First-principles data

| compound | space group | functional | energy of mixing from In3ScO6 and La3ScO6 in the R-3 structure [meV/atom] |
|---|---|---|---|
| In$_{2}$LaO$_{6}$Sc | P1 | DFT-HSE06 | 40.04 |